{"compound": "Sc2SbTe", "space_group": "R3m, No. 160", "method": "PET-MAD-S 1.6 (machine-learned potential)", "B0 [GPa]": 66}
{"compound": "TiZrSi2", "space_group": "C2/m", "method": "PET-MAD-S 1.6 (machine-learned potential)", "B0 [GPa]": 114}
{"compound": "RhCu3", "space_group": "Cmmm", "method": "GGA-PBEsol", "B0 [GPa]": 196}
{"compound": "Y3Lu3Ru4In2", "space_group": "I4/mmm", "method": "GGA-PBEsol", "B0 [GPa]": 98}